Crystal & Space group & System & Functional & Remark & Isotropic ¹³C hyperfine coupling constant [MHz] & Dipolar part of the ¹³C hyperfine interaction, (A∥ − A$_{iso}$)/2 [MHz] \\
\hline
4H-silicon carbide & #186 & Rh interstitial, 4H polytype, charge 0, spin 1/2, about C1 symmetry, nucleus: C with 3 Si at 1.77 to 1.97 Å and 1 Rh at 1.96 Å, with the most spin & r2SCAN on HSE06 geometries & in a test radical the isotropic part was over 25% off the all-electron value & 90.0 & 40.8 \\